Computed values

At the PET-OMat-S (machine-learned potential) level, CuInSn (I4mm) (remark: without LO-TO splitting) shows a highest zone-center phonon of 115 cm⁻¹.
According to optB88-vdW, trigonal TaMoS3Te (P3m1, No. 156) has a density of states within about 0.2 eV of the Fermi level of 0.729 states/eV per atom.
According to SevenNet-l3i5 (machine-learned potential), tetragonal Sr2GaNbO6 (P4/mmm, No. 123) has a volume of 13.0 Å³ per atom.
According to PET-OMAD-S (machine-learned potential), tetragonal BaIn2 (P4/nmm, No. 129) (-1.5% uniaxial strain along [110]) has a volume of 32.9 Å³ per atom.
At the GGA-PBEsol level, orthorhombic Mg2ZnO3 (Pmmm, No. 47) shows a longest distance from O to its first shell of neighbours of 2.134 Å.
According to DFT-LDA, cubic Ag2O (Pn-3m) (+1.6% biaxial strain in the (001) plane) has an energy relative to the unstrained cell of -0.043 meV/atom and a mean in-plane stress, positive in tension of 0.009 GPa.
According to PET-OMat-S (machine-learned potential), monoclinic SnSi3C2Ge2 (Cm, No. 8) (-2% uniaxial strain along [100]) has an energy relative to the unstrained cell of 4.511 meV/atom and a uniaxial stress, positive in tension of -4.233 GPa.
According to GGA-PBE, ScInN2 (Cm) (+3.6% shear strain between [001] and [010]) has a computed smallest direct gap of 1.468 eV.
According to GGA-PBEsol, cubic trivanadium silicide (+3% biaxial strain in the (001) plane, other dimensions held) has a mean distance to the nearest neighbour of 2.406 Å, a shortest distance from Si to its first shell of neighbours of 2.630 Å and a longest distance from Si to its first shell of neighbours of 2.665 Å.
At the DFT-LDA level, tetragonal WTeO6 (P4/mmm, No. 123) shows an electron effective mass of 0.25 electron masses.
At the GGA-PBEsol level, tetragonal KMgP (P4/nmm, No. 129) (-4.5% biaxial strain in the (110) plane, other dimensions held) shows a lowest optical phonon at the zone centre (negative if imaginary) of 109.9 cm⁻¹, a mean electronic relative permittivity of 6.040 and a long-wavelength refractive index (mean over directions) of 2.458.
According to HSEsol, hexagonal GeSi2C3 (P6_3mc, No. 186) (-0.8% biaxial strain in the (11-20) plane) has a computed band gap of 2.67 eV.